DFT results

formula & case & functional & remark & result \\
\hline
amorphous phase of InGaZnO₄ (3 K/ps quench) & O atom (bonded to 2 In, 1 Ga and 1 Zn; 3.31 Å from the defect) at interstitial H (charge -1; as H on metal; nearest metals Zn at 1.6 Å, In at 1.8 Å, In at 3.4 Å, In at 3.4 Å and Zn at 3.4 Å) & r2SCAN & such values missed their lab check; a learned potential made the glass; usually not the lowest form at this charge; includes a lasting rearrangement of the glass & ¹⁷O quadrupole coupling C_Q (eQV_zz/h) -1.14 MHz; electric field gradient asymmetry parameter 0.51 \\
a-InGaZnO (In:Ga:Zn = 3:1:2) & O atom (bonded to 2 In and 1 Ga; 3.78 Å from the defect) at an O vacancy holding one H (charge +1; as H on metal; the missing O was bonded to 2 In and 2 Zn; nearest metals Zn at 1.9 Å, In at 2.1 Å, In at 2.9 Å, Zn at 3.1 Å and Ga at 3.1 Å) & r2SCAN & such values missed their lab check; a learned potential made the glass & ¹⁷O quadrupole coupling C_Q (eQV_zz/h) 5.44 MHz; electric field gradient asymmetry parameter 0.17 \\
amorphous indium zinc oxide with an atomic In:Zn ratio of 1:3 & O atom (bonded to 1 In and 3 Zn; 3.37 Å from the defect) at interstitial H (charge -1; as H on metal; nearest metals Zn at 1.7 Å, Zn at 1.7 Å, Zn at 2.9 Å, In at 2.9 Å and Zn at 3.1 Å) & r2SCAN & such values missed their lab check; a learned potential made the glass; usually not the lowest form at this charge & ¹⁷O quadrupole coupling C_Q (eQV_zz/h) 1.95 MHz; electric field gradient asymmetry parameter 0.44 \\
amorphous In-Ga-Zn oxide (In:Ga:Zn = 2:1:1) & O atom (bonded to 2 In and 2 Zn; 3.78 Å from the defect) at an O vacancy holding two H (charge 0; as two H on metals; the missing O was bonded to 2 In and 2 Zn; nearest metals Zn at 2.0 Å, In at 2.1 Å, In at 2.2 Å, Zn at 2.5 Å and Zn at 3.4 Å) & HSE06 on r²SCAN geometries & such values missed their lab check; a learned potential made the glass & ¹⁷O quadrupole coupling C_Q (eQV_zz/h) -2.93 MHz \\